Computed values

DFT-r2SCAN run on InSiP [R3m] finished: elastic constant C13 = 36.14 GPa, elastic constant C33 = 166.6 GPa, elastic constant C44 = 35.24 GPa, Poisson's ratio (Hill average) = 0.260, Vickers hardness (empirical estimate) = 6.412 GPa, longitudinal speed of sound in a polycrystal = 5.678 km/s
DFT-PBEsol run on Zn₅Hg₂Te₇ [I-4m2] finished: elastic constant C13 = 39.25 GPa, elastic constant C33 = 65.56 GPa, elastic constant C44 = 27.46 GPa, Poisson's ratio (Hill average) = 0.313, longitudinal speed of sound in a polycrystal = 3.402 km/s, transverse speed of sound in a polycrystal = 1.776 km/s
DFT-PBEsol run on Sc₂TlRbTe₄ [P-6m2] finished: elastic constant C13 = 23.67 GPa, elastic constant C33 = 66.39 GPa, elastic constant C44 = 23.52 GPa, Poisson's ratio (Hill average) = 0.259, longitudinal speed of sound in a polycrystal = 3.261 km/s, transverse speed of sound in a polycrystal = 1.859 km/s
DFT-r2SCAN run on AuPdV₂ [P4/mmm] finished: elastic constant C13 = 152.7 GPa, elastic constant C33 = 309.6 GPa, elastic constant C44 = 120.5 GPa, Poisson's ratio (Hill average) = 0.305, longitudinal speed of sound in a polycrystal = 5.332 km/s, transverse speed of sound in a polycrystal = 2.826 km/s
DFT-PBEsol run on Fe6AlGaSi4 [P6/mmm] finished: elastic constant C13 = 90.60 GPa, elastic constant C33 = 338.7 GPa, elastic constant C44 = 92.52 GPa, largest spin moment on one atom = 1.458 μB, Poisson's ratio (Hill average) = 0.257, longitudinal speed of sound in a polycrystal = 7.473 km/s
DFT (LDA) run on lanthanum tribromide (LaBr₃) [R-3], fixed YBr₃ cell finished: elastic constant C13 = 4.36 GPa, elastic constant C33 = 16.54 GPa, elastic constant C44 = 4.50 GPa, Poisson's ratio (Hill average) = 0.376
rev-vdW-DF2 run on Zn₂PbBaO₂S₂ [P3m1] finished: elastic constant C13 = 47.69 GPa, elastic constant C33 = 90.34 GPa, elastic constant C44 = 27.67 GPa, Poisson's ratio (Hill average) = 0.324
DFT-r2SCAN run on Co₉FeTi₂ [P4/mmm] (remark: doubtful) finished: elastic constant C13 = 185.2 GPa, elastic constant C33 = 240.1 GPa, elastic constant C44 = 140.1 GPa, largest spin moment on one atom = 3.015 μB, Poisson's ratio (Hill average) = 0.335, longitudinal speed of sound in a polycrystal = 5.985 km/s